First-principles data

r²SCAN+rVV10 run on Na3SF(100) slab (space group Pnma) finished: ionization energy = 3.32 eV
r²SCAN+rVV10 run on ZnCa2AsN(012) slab (space group P21/m) finished: ionization energy = 3.91 eV
r²SCAN+rVV10 run on matteuccite (NaHSO4·H2O), (010) surface plane finished: ionization energy = 7.41 eV
r²SCAN+rVV10 run on 2H-AlN(10-10) slab finished: ionization energy = 5.83 eV; vs experiment: AlN (P63mc): ionisation energy = 9.5 eV (air-exposed epitaxial film, unchanged after sputter and anneal, synchrotron ARUPS)
r²SCAN+rVV10 run on ordered GeTe0.75S0.25(10-1) slab (space group P2/c) finished: ionization energy = 4.62 eV
DFT-r2SCAN run on perovskite ScSmO3(121) slab (remark: 4f levels left out) finished: ionization energy = 6.36 eV
DFT-r2SCAN run on wurtzite BeO(10-10) slab finished: ionization energy = 7.35 eV
DFT-r2SCAN run on GaInTe3(010) slab (space group Cc) finished: ionization energy = 5.20 eV